First-principles data

In8Bi3P5 [I-4m2, no. 119]
functional: PBEsol
remark: metallic, and in good metals electrons carry most of the heat; the lattice part leaves out scattering by electrons, so may be too high
κ_L perpendicular to c at 300 K: 3.583 W/mK
κ_L,c(300 K): 3.179 W/mK

K2PF5 [I4mm, no. 107]
functional: PBEsol
atomic volume: 16.5 A^3/atom

ScRhAu2 [P4/mmm], -1.5% uniaxial strain along [110]
functional: PET-MAD-S 1.6 (machine-learned potential)
E(ε) − E(0): 1.132 meV per atom
σ (uniaxial, tension positive): -1.626 GPa

V4GaC2As [P-6m2, no. 187]
functional: PET-OMAD-S (machine-learned potential)
single-crystal elastic constant C44: 149.7 GPa
ν (Hill average): 0.246
polycrystalline longitudinal sound velocity: 7.028 km s⁻¹
polycrystalline shear wave velocity: 4.081 km s⁻¹
θ_D from the mean sound velocity: 595.8 K